Rb5ScO4 (Pmmn) / r2SCAN / Sc–O nearest-neighbor distance 2.01 Å / Rb–O nearest-neighbor distance 2.79 Å
BaSnOTe (Pnma) / r2SCAN+rVV10 / Sn–O nearest-neighbor distance 2.00 Å / Ba–O nearest-neighbor distance 2.62 Å / Sn–Te nearest-neighbor distance 3.12 Å
PuMn2 (R-3m, no. 166) / r2SCAN / Mn–Mn nearest-neighbor distance 2.59 Å / Pu–Pu nearest-neighbor distance 2.98 Å
CsAgPtF6 (P312, no. 149) / r2SCAN / Pt–F nearest-neighbor distance 1.95 Å / Ag–F nearest-neighbor distance 2.46 Å / Cs–F nearest-neighbor distance 2.99 Å
BaAg2ZrF8 (P2/m, no. 10) / r2SCAN / Zr–F nearest-neighbor distance 2.02 Å / Ag–F nearest-neighbor distance 2.39 Å / Ba–F nearest-neighbor distance 2.59 Å
Mg3In (P63/mmc) / r2SCAN / Mg–Mg nearest-neighbor distance 3.14 Å / Mg–In nearest-neighbor distance 3.15 Å
VPd6Ga (P4/mmm, no. 123) / r2SCAN / Pd–Pd nearest-neighbor distance 2.73 Å / V–Pd nearest-neighbor distance 2.73 Å / Pd–Ga nearest-neighbor distance 2.74 Å
Sr2LaIn3 (Cmmm) / r2SCAN / La–In nearest-neighbor distance 3.40 Å / Sr–In nearest-neighbor distance 3.47 Å
Ca3Cu6Al2 (Im-3m) / r2SCAN / Cu–Al nearest-neighbor distance 2.52 Å / Ca–Cu nearest-neighbor distance 2.96 Å
ordered Ta0.25Nb0.75W (Pmmm, no. 47) / r2SCAN / Nb–W nearest-neighbor distance 2.79 Å / Ta–W nearest-neighbor distance 2.80 Å
HfTi5 (Immm, no. 71) / r2SCAN / Ti–Ti nearest-neighbor distance 2.70 Å / Hf–Ti nearest-neighbor distance 2.88 Å
ZrTiAu4 (P4/mmm) / r2SCAN / Au–Au nearest-neighbor distance 2.79 Å / Ti–Au nearest-neighbor distance 2.84 Å / Zr–Au nearest-neighbor distance 2.90 Å